rev-vdW-DF2 run on the transition state for diffusion of C into the Ru(10-11) surface, 1.5 C atoms/nm², between its most stable site on the surface and that up to 2.15 Å deep finished: height of C above the clean surface's top atoms = -0.14 Å, distance from C to the nearest Ru = 1.86 Å, Bader charge of C = -0.68 e